Calculated properties

1. TiMoN2 in P-3m1, No. 164, (10-10) slab, 9.9 Å thin film: DFT-LDA density of states within about 0.2 eV of the Fermi energy 0.447 states/eV per atom
2. Co2ZrSi2 in I4/mmm, Mo substituting for Zr, 1 in 5: GGA-PBEsol ΔE_sub 2.70 eV